Computed values

the reaction TiNCl* → TiCl* + N* on N/Ti-terminated TiN(100) by rev-vdW-DF2 (remark: this method missed its lab check) -> activation barrier from the adsorbed reactant 3.24 eV
cyclo[C(CHCH)CHCHCHCH]* → cyclo[C(CCH)CHCHCHCH]* + H* on Mo(110) by RPBE//rev-vdW-DF2 -> activation barrier from the adsorbed reactant 0.63 eV
CH2C(C)CHO(ads) → CH2C(C)CO(ads) + H(ads) on the Ru(10-15) surface by rev-vdW-DF2 (remark: this method missed its lab check) -> activation barrier from the adsorbed reactant 0.53 eV
SiH2CH3* → CH3* + SiH2* on Si-terminated PtSi(011) (b < a < c) by optB88-vdW//rev-vdW-DF2 (remark: the same calculation in rev-vdW-DF2 missed its lab check) -> activation barrier from the adsorbed reactant 1.28 eV
the reaction SiHN(CH3)2* → SiN(CH3)2* + H* on Si-terminated MnP-type RhSi(011) (axes b < a < c) by RPBE//rev-vdW-DF2 -> activation barrier from the adsorbed reactant 0.43 eV
the reaction CFCOH* → CFCO* + H* on Rh(211) by RPBE//rev-vdW-DF2 -> activation barrier from the adsorbed reactant 0.90 eV, energy of the transition state relative to the gas-phase reactant -2.69 eV
reaction AlH3(N(CH3)3)* → AlH2(N(CH3)3)* + H* on Al/Ni-terminated NiAl(110) precovered with 3.2 CH2CHCH2 per nm², surface cell area 0.94 nm² by rev-vdW-DF2 (remark: this method missed its lab check on clean surfaces' barriers) -> activation barrier from the adsorbed reactant 0.14 eV, energy of the transition state relative to the gas-phase reactant -1.36 eV, energy of the transition state less that on the clean surface, both relative to the gas 0.48 eV
the reaction CH3C* → CH2C* + H* on Ni/Si-terminated NiSi(111) by optB88-vdW//rev-vdW-DF2 (remark: the same calculation in rev-vdW-DF2 missed its lab check) -> activation barrier from the adsorbed reactant 0.90 eV
AlCl3(ads) → AlCl2(ads) + Cl(ads) on the Cu(111) surface by rev-vdW-DF2 (remark: this method missed its lab check) -> activation barrier from the adsorbed reactant 0.21 eV, energy of the transition state relative to the gas-phase reactant -1.08 eV
the reaction Ti(C6H6)* → Ti(cyclo[CCHCHCHCHCH])* + H* on Al-terminated γ-TiAl(110) by r2SCAN+rVV10//rev-vdW-DF2 (remark: the same calculation in rev-vdW-DF2 missed its lab check; the energy of spin polarization is rev-vdW-DF2's; the slab's lower magnetic state isn't used) -> activation barrier from the adsorbed reactant 1.90 eV
CHCCHCCH(ads) → CHCCHCC(ads) + H(ads) on CoAl(110) with mixed Al/Co termination by optB88-vdW//rev-vdW-DF2 (remark: the same calculation in rev-vdW-DF2 missed its lab check) -> activation barrier from the adsorbed reactant 0.87 eV
reaction Mo((CH3)3CN)2N* → Mo((CH3)3CN)N* + (CH3)3CN* on Mo/N-terminated β-Mo2N(001) by rev-vdW-DF2 (remark: this method missed its lab check; the program warned about an electronic state; the saddle has no imaginary mode on a rigid slab) -> activation barrier from the adsorbed reactant 0.89 eV
the reaction Al(N(CH3)2)2Cl* → Al(N(CH3)2)2* + Cl* on Al-terminated θ-CuAl2(001) by RPBE//rev-vdW-DF2 -> activation barrier from the adsorbed reactant 0.52 eV, energy of the transition state relative to the gas-phase reactant -0.80 eV
I loss from cyclic CH(SiI3)CHCHCHCH* to cyclic CH(SiI2)CHCHCHCH* and adsorbed I on Si-terminated CoSi2(111) by optB88-vdW//rev-vdW-DF2 (remark: the same calculation in rev-vdW-DF2 missed its lab check) -> activation barrier from the adsorbed reactant 0.71 eV, energy of the transition state relative to the gas-phase reactant -0.52 eV
Si2H6* → SiH3SiH2* + H* on O-precovered, Si-terminated tetragonal MoSi2(112) (12.1 O/nm²), surface cell area 1.24 nm² by rev-vdW-DF2 (remark: this method missed its lab check on clean surfaces' barriers; the surface itself rearranges; the layer has a lower arrangement that the search missed; may include a further rebuilding of the surface) -> activation barrier from the adsorbed reactant 1.16 eV, reverse activation barrier from the separately adsorbed products 1.37 eV
CH2C(O)CHCO(ads) → CHC(O)CHCO(ads) + H(ads) on the Co(0001) surface by r2SCAN+rVV10//rev-vdW-DF2 (remark: the same calculation in rev-vdW-DF2 missed its lab check) -> activation barrier from the adsorbed reactant 1.13 eV
cyclo[CH2CH2CHCHCH]* → CpH* + H* on Si-terminated NiSi2(111) by RPBE//rev-vdW-DF2 (remark: the barrier may be too low, as DFT didn't follow the whole path) -> activation barrier from the adsorbed reactant 1.03 eV
decomposition of adsorbed Al(Me-amd)(CH3) to adsorbed Al(Me-amd) and CH3 fragments on the Al/Ir termination of IrAl(110), Me-amd: N,N'-dimethylacetamidinate by r2SCAN+rVV10//rev-vdW-DF2 (remark: the same calculation in rev-vdW-DF2 missed its lab check) -> activation barrier from the adsorbed reactant 0.38 eV
C2H2(ads) → CHC(ads) + H(ads) on Al3Sc(111) with mixed Al/Sc termination by r2SCAN+rVV10//rev-vdW-DF2 (remark: the same calculation in rev-vdW-DF2 missed its lab check) -> activation barrier from the adsorbed reactant 1.52 eV, energy of the transition state relative to the gas-phase reactant -1.00 eV
SiBr2I2* → SiBrI2* + Br* on the Si-terminated NbSi2(10-12) surface by RPBE//rev-vdW-DF2 (remark: further bonds break past the saddle; the reactant is unbound in this method, so this means little) -> activation barrier from the adsorbed reactant 0.14 eV
the reaction SiHOCH(CH2N(CH3)2)(CH3)* → SiOCH(CH2N(CH3)2)(CH3)* + H* on Ni(111) by r2SCAN+rVV10//rev-vdW-DF2 (remark: the same calculation in rev-vdW-DF2 missed its lab check) -> activation barrier from the adsorbed reactant 0.07 eV
dissociation of adsorbed SiCl3 into adsorbed SiCl2 and adsorbed Cl on the Ru/Si-terminated (110) surface of CsCl-type RuSi by optB88-vdW//rev-vdW-DF2 (remark: the same calculation in rev-vdW-DF2 missed its lab check; the saddle is mainly another motion than the bond's breaking) -> activation barrier from the adsorbed reactant 0.80 eV
the reaction CC(CF3)O* → CF3CO* + C* on Ir(211) by RPBE//rev-vdW-DF2 -> activation barrier from the adsorbed reactant 0.87 eV
the reaction CNH2* → CNH* + H* on Si-terminated TiSi(210) (axes b < c < a) by rev-vdW-DF2 (remark: this method missed its lab check) -> activation barrier from the adsorbed reactant 1.11 eV